atomic C coadsorbed with 14.8 preadsorbed O atoms per nm² on Ru(10-15) (slab area 1.35 × 10⁻¹⁴ cm² per cell) was studied in rev-vdW-DF2 (remark: the surface itself rearranges; the layer rearranges into a higher form than its reference, and a lower one may exist; the search may have missed a lower arrangement of the layer), where its d_min(C–Ru), adsorbate C to surface Ru equals 2.03 Å.